{"compound": "dried amorphous SiO2 surface with strained, exposed Si and a free OH density of 1.4 nm⁻²", "system": "C atom (bonded to 3 H and C; one of 3 alike) of intact adsorbed (3-aminopropyl)triethoxysilane, adsorbed at a surface density of 0.69 × 10¹⁴ per cm²", "method": "HSE06 ΔSCF on r2SCAN+rVV10 geometries", "remark": "its lab check passed, but had no case like this; one small patch, and a learned potential made the glass; the surface is metastable, as it has a lower form", "C 1s BE (vs. E_vac of the adsorbate-free surface, one-point calibration to experiment) [eV]": 290.98}